Calculated properties

a free-standing (111) film of 5 cation layers cut from polar orthorhombic (Pca21) Hf0.5Zr0.5O2 (polar axis c, Hf and Zr in alternate planes, with 1 NH3 taken up on each face per 45 Å² cell) was studied in LDA on r2SCAN+rVV10 geometries (remark: not checked against measurements; includes the effect of the field from its faces' net charge), where its surface excess energy per unit area relative to the parent crystal and gaseous NH₃ at 0 K, averaged over both sides equals 0.975 J/m2, its energy with respect to the bulk monoclinic (P21/c) phase and isolated NH₃ at 0 K equals 319.6 meV per cation and its total-energy change on adsorption per NH₃ added to the pristine slab (negative if stabilizing) equals -1.742 eV.
a free-standing (101) slab of polar orthorhombic (Pca21) HfO₂ with 8 cation layers (polar axis along c, 1 O replaced by NH on each surface per 36 Å² cell) was studied in r2SCAN on r2SCAN+rVV10 geometries (remark: not checked against measurements; includes the effect of the field from its faces' net charge; it may have no barrier to the lower form; only metastable), where its area-normalized excess energy ΔE/2A (average of both faces, relative to the crystal and free NH₃ and H₂O at 0 K) equals 2.533 J/m2, its energy with respect to the bulk monoclinic (P21/c) phase and isolated NH₃ and H₂O molecules at 0 K equals 781.0 meV per cation and its reaction energy relative to the bare film per O replaced by NH, with NH₃ consumed and H₂O released (negative if favorable) equals 0.988 eV.
a substrate-free ZrO₂ film 3 cation layers thick, cut parallel to the (011) plane of the antipolar Pbca crystal (Miller indices referred to a 10.1 × 5.3 × 5.1 Å cell, clean surface) was studied in one-shot HSE06 on r2SCAN+rVV10 orbitals and geometries (remark: not checked against measurements; the film left that phase as it relaxed, and what it became depends on the search), where its slab energy in excess of the bulk crystal divided by the total area of both surfaces equals 1.299 J/m2 and its E − E(bulk monoclinic P21/c) equals 1050.4 meV per cation.